Computed values

tetragonal (P42/nmc) HfO2 with La on 6.25% of the cation sites and compensating vacancies on 1.56% of the O sites, clamped to the polar phase's (001) plane at -1% biaxial strain, in its own lowest orientation, one quasi-random Hf30La2O63 cell by HSE06 on r²SCAN+rVV10 geometries (remark: not checked against measurements; the tetragonal cell is distorted, and is tetragonal only on average) -> E_HOMO − E_HOMO(polar Pca2_1 film), anion-aligned 0.07 eV, lowest unoccupied level relative to that of the polar Pca21 film, aligned at the anions 0.80 eV